First-principles data

Formula & System & Theory & Remark & Adsorption energy ΔE$_{ads}$ of the unreacted species (more negative = more strongly bound) [eV] & Product energy relative to the separated reactants [eV] \\
\hline
Si(100)-(2×1), with one F on each dimer atom & etch step (*Si)2SnF2 + HF(g) → (*Si)SnF3 + *SiH (HF breaking the Sn-Si back bond; once the site has reacted with 1 F2; Sn in place of the reacting Si atom), 1.18 nm² cell & HSE06-D3(BJ)//r2SCAN+rVV10 with a ωB97M-V cluster correction & not checked against measurements & -0.39 & -0.08 \\